Calculated properties

α-cristobalite SiO2(101) with 4.9 Q³ silanols/nm², surface O atom (bonded to Si, and to Sb of the adsorbate; 0.4 Å below the adsorbate-free surface's top heavy atom) beside the adsorbed product of the step O-SbI2* + H2O → O-SbI(OH)* + HI (earlier: SbI3 binds at O-H and loses I as HI), surface coverage 0.61 nm⁻² by r²SCAN+rVV10 (remark: the product may have lower forms) → O–Si bond length 1.61 angstrom, O–Sb(ads) bond length 1.94 angstrom